Computed values

PET-MAD-S 1.6 (machine-learned potential) gives Ti$_{2}$TaHfN$_{2}$ in No. 6 (remark: without LO-TO splitting) an ω$_{max}$(Γ) of 584 cm⁻¹. PET-OMat-S (machine-learned potential) gives Ga$_{2}$IrRuLa in No. 119 a bulk elastic modulus of 114 GPa. MACE-MPA-0 (machine-learned potential) gives Ru$_{6}$Nb$_{4}$YLa in No. 139 a polycrystalline shear wave velocity of 2.236 km s⁻¹ and a Debye temperature derived from elastic moduli of 286.3 K. r²SCAN+rVV10 predicts that AlGeTe3 in C2/m has a formation enthalpy of -0.30 eV per atom. MACE-MPA-0 (machine-learned potential) predicts that MoRu3RhAl3 in Amm2 has an isotropic shear modulus μ (Hill approximation) of 108.5 GPa, a Hill-averaged Young's modulus of 282.0 GPa, a ν$_{H}$ of 0.300, a longitudinal wave speed c$_{L}$ in a polycrystal of 6.630 km s⁻¹, a polycrystalline shear wave velocity of 3.546 km s⁻¹ and a Debye temperature derived from elastic moduli of 488.9 K. DFT (r2SCAN) gives In$_{2}$ZnCu$_{2}$Se$_{4}$S in No. 8 (remark: without LO-TO splitting) an ω$_{max}$(Γ) of 318 cm⁻¹. PET-MAD-S 1.6 (machine-learned potential) gives InSc$_{4}$C$_{2}$S in No. 187 a formation enthalpy of -1.14 eV per atom. HSE06+BSE predicts that alpha-cristobalite SiO$_{2}$ ((100) plane strained biaxially by +2%) has an electron–hole binding energy of the lowest direct excitonic state of 1.366 eV and a real part of the complex refractive index at 589 nm with excitonic effects of 1.529. In experiments on unstrained SiO2 (low-cristobalite, P41212), the refractive index is 1.487 (at 589 nm, 298 K, synthetic, mean index, white light, immersion). In experiments on unstrained SiO2 (α-quartz, P3121), the exciton binding energy is 0.6 eV (single crystal, approximate, absorption edge minus first exciton peak). r²SCANh+SOC gives Ag$_{5}$LaF$_{8}$ in No. 119 a volume per atom of 15.3 Å3/atom. DFT (r2SCAN) gives HgZnMg$_{4}$O$_{6}$ in No. 12 (remark: doubtful) a hole conductivity effective mass (directional harmonic mean) of 1.335 m_0. DFT (PBEsol) predicts that AuTa in No. 67 has an average DOS within approximately ±0.2 eV of the Fermi level of 0.731 states/eV per atom, a mean Fermi speed of 4.822 10⁵ m/s, an isotropic shear modulus μ (Hill approximation) of 31.27 GPa, a Hill-averaged Young's modulus of 89.15 GPa, a direction-averaged Drude plasma frequency of 6.587 eV and a (ρλ)_avg over directions of 7.842 10⁻¹⁶ Ω m². rev-vdW-DF2 gives Ru2Co2Ni in P2/m (-3% biaxial strain in the (001) plane, other dimensions held) a magnetic moment of 0.68 μB per atom. DFT (PBEsol) predicts that BiAuRb$_{2}$ in No. 63 (remark: doubtful) has a hole conductivity effective mass (directional harmonic mean) of 1.173 m_0. DFT (LDA) predicts that Na2AgAuSe2 in P-6m2 has a formation enthalpy of -0.52 eV per atom. r²SCANh predicts that Ba$_{3}$As$_{2}$P$_{4}$N$_{8}$O$_{6}$ in No. 2 has a calculated bandgap energy of 5.22 eV. DFT (r2SCAN) gives NbTiO$_{4}$ in No. 119 (+2% uniaxial deformation along [001]) a volume per atom of 12.5 Å3/atom.